monoclinic TlAsSe3 (P2_1), neutral selenium vacancy (VSe) (site 2 of 3), 40-atom cell by DFT-HSE06 → calculated largest energy gap near the Fermi level 1.489 eV, calculated energy of the lowest unoccupied state relative to the highest occupied state 1.489 eV
Y4RuPt3 (P4/mmm), (110) surface, 9.7 Å film by r²SCAN+SOC (remark: doubtful: it includes the strain energy of another functional's geometry) → γ_surf 1.29 J/m²
triclinic Ga2TeSe2 (P1) by PET-OMat-S+D3(BJ) (machine-learned potential) → ΔH_f -0.47 eV atom⁻¹
orthorhombic PdAg2 (Pnma), neutral silver vacancy (VAg) (site 2 of 2), 36-atom cell by HSE12s → DOS within ~0.4 eV of E_F 0.252 states/eV per atom
rhombohedral V4Cr(10-11) slab (R-3m), 3.4 Å film by DFT-PBEsol → γ_surf 3.05 J/m²
triclinic CuTa2O6(100) slab (P-1), 7.3 Å film by r²SCAN+rVV10 (remark: not the ground state) → VBM depth below vacuum 6.36 eV
triclinic Ta10Nb3(010) slab (P-1), 16.2 Å film by r²SCAN+SOC → work function φ 3.90 eV
TiSi2 (C2/c), Ta substituting for Ti, 1 in 10 by HSE03 → DOS within ~0.4 eV of E_F 0.248 states/eV per atom
orthorhombic Ni4Al (Imma) by DFT-PBEsol (remark: without LO-TO splitting) → highest phonon wavenumber at q = 0 (without LO–TO splitting) 365 cm^-1
BaPdBiSb (Cmcm) by DFT-PBEsol → unit-cell parameter a 4.914 Å, b lattice parameter 18.88 Å, cell length c 4.940 Å, mass per unit volume 8.325 g/cc, average nearest-neighbor distance ⟨d_NN⟩ 2.922 Å, minimum distance between any two atoms 2.604 Å
monoclinic Nb5V (C2/m) by DFT-r2SCAN → DOS within ~0.4 eV of E_F 1.385 states/eV per atom
W2SeTe3, Mo substituting for W (next to 2 Se and 4 Te) in a sheet, 1 in 12 by PET-MAD-S 1.6 (machine-learned potential) → ΔE_sub -0.56 eV
monoclinic HfAsO4F (C2/m), oxygen-site nitrogen (NO) (site 1 of 3), 1 in 16 by DFT-HSE06 → calculated largest energy gap near the Fermi level 2.851 eV, calculated energy of the lowest unoccupied state relative to the highest occupied state 2.851 eV, total spin moment per cell 1 μB, maximum atom-resolved spin moment 0.642 μB
Pb2CdSe3 (P-3m1) by mBEEF → calculated E_gap 0.75 eV
monoclinic PdNi3(010) slab (C2/m), 7.7 Å film by DFT-PBEsol → net magnetization 0.63 μB/atom
hexagonal KCuSe (P6_3/mmc), neutral selenium vacancy (VSe), 24-atom cell, from the pure elements by AM05 (remark: doubtful: it includes the strain energy of another functional's geometry) → E_f 4.22 eV